Simulation summary

r²SCAN gives cleavage through a sheet of Mn on Mo sites in the (100) plane of Mo in Im-3m (2.52 Mn per nm² or 1 per 4 primitive cells of the plane, neutral cell, cut between atomic planes 1.58 Å apart) (remark: r2SCAN probably overstates the clean faces' magnetism) a maximum local magnetic moment at a rigid opening of 0.25 Å of 3.52 Bohr magnetons, a maximum local magnetic moment at a rigid opening of 0.45 Å of 3.63 Bohr magnetons, a maximum local magnetic moment at a rigid opening of 0.65 Å of 3.71 Bohr magnetons, a maximum local magnetic moment at a rigid opening of 0.9 Å of 3.77 Bohr magnetons, a maximum local magnetic moment at a rigid opening of 1.4 Å of 3.87 Bohr magnetons and a maximum local magnetic moment at a rigid opening of 2.2 Å of 3.93 Bohr magnetons.